Simulation summary

Calculations on Fe1 Zr2 (I4/mcm, no. 140) with r2SCAN yield a particle elongation (Gibbs–Wulff construction) of 1.05, a flatness of the equilibrium crystal habit of 1, an area fraction of the dominant facet family in the Wulff shape of 44.4 %, a surface energy weighted by Wulff facet area fractions of 1.77 J/m2, a 5 nm particle formation energy of 0.270 eV/atom and a particle sphericity from the Wulff construction of 0.98. With r2SCAN, we obtain for lithium iron arsenide (LiFeAs) (P4/nmm, no. 129) a particle elongation (Gibbs–Wulff construction) of 1, a flatness of the equilibrium crystal habit of 2.42, an area fraction of the dominant facet family in the Wulff shape of 45 %, a surface energy weighted by Wulff facet area fractions of 0.654 J/m2, a 5 nm particle formation energy of -0.398 eV/atom and a particle sphericity from the Wulff construction of 0.82. Calculations on K2NiF4-type K₂MgF₄ with HSE06 yield a calculated band gap Eg of 8.94 eV. Calculations on As1 Ba1 Be1 F1 O4 (Cc, no. 9) with r²SCAN's harmonic phonons yield a fixed-lattice zero-point renormalisation (ZPR) of the bandgap using r2SCAN phonons of -825 meV and an electron–phonon band gap shift at room temperature from r2SCAN phonons, excluding thermal expansion of -1221 meV. With r2SCAN, we obtain for Fe1 Sc2 Si2 (C2/m, no. 12) a bulk elastic modulus of 110 GPa. With r²SCAN+rVV10, we obtain for Au2SbS2 (C2/m) an elastic shear modulus of 7 GPa and a Young's modulus E of 19 GPa. With r2SCAN, we obtain for C1 Ta3 Zn3 (Fd3̄m, no. 227) a formation energy of -0.39 eV/atom. Calculations on Ca2Zr3O8 (C2/m) with HSE06 yield a calculated band gap Eg of 5.40 eV. With r²SCAN+rVV10, we obtain for As1 Cu3 Te4 (I4̄2m, no. 121) a particle elongation (Gibbs–Wulff construction) of 1.02, a flatness of the equilibrium crystal habit of 1, an area fraction of the dominant facet family in the Wulff shape of 45 %, a surface energy weighted by Wulff facet area fractions of 0.45 J/m2, a 5 nm particle formation energy of 0.051 eV/atom and a particle sphericity from the Wulff construction of 0.95. Calculations on HfZr3N2 (P-3m1) with r2SCAN yield a bulk elastic modulus of 163 GPa. With HSE06, we obtain for In24 Mn1 O72 Si23 (P312, no. 149) a calculated band gap Eg of 3.95 eV. With r²SCAN+rVV10, we obtain for Hf4C3N (R-3m) an elastic shear modulus of 205 GPa and a Young's modulus E of 485 GPa. Calculations on the (110) surface of S2 Te1 Zn3 (Cmc2₁, no. 36) with the study of adsorption in HSE06 (starting from r²SCAN's structures) yield a HSE06-calculated hydrogen adsorption energy ΔE_H of 1.76 eV. With r2SCAN, we obtain for the (11-1) surface of V5C2 (C2/m) a WF of 3.49 eV. With B3LYP, we obtain for O7 Pt2 Sc2 (Fd3̄m, no. 227) a net spin moment of 0.00 Bohr magnetons per atom. Calculations on interstitial Be in Sr5Ga6O14 (P21/c) with r²SCAN, against HSE06's band edges yield a depth of the donor charge transition level from the CBM of 0.96 eV and a deepest defect transition level, from the nearer of the VBM and CBM of 0.96 eV. Calculations on Ag2 Ge1 Hg1 S1 Se3 (Cm, no. 8) with the study of doping limits (r²SCAN+rVV10, against HSE06's band edges) yield an n-type pinning energy below the CBM of 0.00 eV and a p-type doping limit relative to the valence band maximum of 0.25 eV. With r2SCAN, we obtain for the (310) surface of A15 Ta₃Sn a surface formation energy of 2.22 J/m2. With r²SCAN+rVV10, we obtain for Bi7 Sb24 Se48 Ti1 (Cm, no. 8) an average volume per atom of 28.3 Å³ per atom. Calculations on Ti6Co5 (Cmmm) with r2SCAN yield a net spin moment of 0.22 Bohr magnetons per atom. With the study of a defect (r²SCAN, against HSE06's band edges), we obtain for As incorporated on the O sublattice in cuprite (dicopper oxide) an E_form (mid-gap Fermi level, growth conditions favoring the defect) of 2.36 eV. Calculations on O7 Pd2 Sc2 (Fd3̄m, no. 227) (NSP calculation) with HSE06 yield a calculated band gap Eg of 3.16 eV. With HSE06, we obtain for Zn2Sn2Sb3P (C2) a calculated band gap Eg of 0.58 eV. Calculations on Bi4 Cu3 O32 Rb1 W8 (P1̄, no. 2) with r2SCAN yield a formation energy of -1.92 eV/atom. With r²SCAN+rVV10, we obtain for ordered In₀.₈₇₅Al₀.₁₂₅P (F4̄3m, no. 216) an ionisation energy of a hydrogen-like donor of 10.1 meV, an effective Bohr radius of a hydrogenic donor of 59.4 Å and a static dielectric constant for point-charge screening of 12.0. Calculations on tolovkite (IrSbS) (P213) with HSE06 yield a calculated band gap Eg of 2.21 eV. Calculations on Rh4 Sb3 Te5 (R3, no. 146) with r2SCAN yield a formation energy of -0.52 eV/atom. Calculations on Cd7 Hg8 S8 Te8 W1 (P1, no. 1) with r²SCAN+rVV10 yield an average volume per atom of 29.8 Å³ per atom. With r²SCAN0, we obtain for CuSi23O48 (P1) a calculated smallest direct band-gap energy Eg,dir of 3.25 eV, a density of 1.46 g cm⁻³ and a decomposition energy ΔEd (compound minus competing phases) of 82 meV per atom. Calculations on Ba24 Fe1 O40 Sn7 (C2, no. 5) with r²SCANh (remark: the magnetic order is undecided) yield a maximum atomic magnetic moment μ_max of 2.94 Bohr magnetons and a net magnetization of 0.03 T. Calculations on the (001) surface of Ag2 K1 S4 Sb1 (I4̄2m, no. 121) with r2SCAN (remark: may be polar) yield a surface formation energy of 0.60 J/m2. Calculations on As1 Te1 Zr1 (Immm, no. 71) with r²SCAN+rVV10 yield a formation energy of -1.04 eV/atom.